According to the Bethe-Salpeter equation (on r2SCAN's bands), CsTaBr6 (No. 148) has a lowest singlet exciton binding energy from the Bethe–Salpeter equation of 1.334 eV, an energy separation from S1 to the first bright excitonic state of 363 meV, an E(first non-dark singlet) − E(S1) of 356 meV, a total oscillator strength f_tot of the first bright exciton of 0.14 per nm³, an oscillator strength of the first bright exciton along its strongest polarization direction of 0.4 per nm³ and an exciton singlet–triplet splitting of 213.3 meV. At the r2SCAN level, Cd2In4Bi (P-1) shows a volume of 27.0 Å3/atom. At the HSE06 level, IrBO3 (No. 167) shows a computed band gap of 3.56 eV. According to r2SCAN, AlSI (No. 198) has a shear modulus of 6 GPa and a Young modulus of 15 GPa. According to Boltzmann equation in PBEsol, calcite-type AlBO3 (temperature: 300) has a mean κL at room temperature (BTE, PBEsol) of 41.03 W/(m K), a lattice thermal conductivity along the least conductive direction at room temperature (BTE, PBEsol) of 39.26 W/(m K), a κL,max/κL,min at room temperature from the PBEsol phonon BTE of 1.07, a phonon ⟨Γ/ω⟩ at room temperature (PBEsol, BTE) of 0.57 % and a relative contribution of phonon coherences to the lattice thermal conductivity at room temperature (BTE, PBEsol) of 1.06 %. At the Boltzmann equation in PET-MAD, on a structure that the potential relaxed and DFT didn't level, Cu2AuVSe4 (No. 144) (temperature: 300) shows an average κL at room temperature (MLIP, BTE) of 0.81 W/(m K), a κL along the highest-κL direction (BTE, MLIP, 300 K) of 1.04 W/(m K), a Boltzmann-transport lattice thermal conductivity κl along the poorest-conducting direction at room temperature from a machine-learned force field of 0.70 W/(m K), a κL anisotropy (max/min) at room temperature from the phonon BTE with an ML potential of 1.49, an average lattice thermal conductivity without isotope scattering at room temperature from the Boltzmann transport equation with a machine-learned interatomic potential of 0.81 W/(m K) and a mean ratio of phonon linewidth to phonon frequency at room temperature from the Boltzmann equation with MLIP force constants of 3.58 %. At the r2SCAN level, SnMoO4 (No. 88) shows a computed Kane energy at the minimum direct band gap of 2.18 eV. At the r2SCAN level, Zn8CrSn3O2N10 (No. 7) shows a computed band gap of 0.76 eV.